First-principles data

[r2SCAN] (0 0 1)-oriented cubic PdAsS surface in P2_13, 8.9-Å-thick slab: average distance from each atom to its closest neighbor = 2.327 Å, geometric slab thickness excluding atomic radii = 7.357 Å, minimum distance between any two atoms = 2.230 Å
[r2SCAN] (1 1 0)-oriented tetragonal Mg2ZrTi surface in P4mm, 10.5-Å-thick slab: average distance from each atom to its closest neighbor = 2.930 Å, geometric slab thickness excluding atomic radii = 8.655 Å, minimum distance between any two atoms = 2.793 Å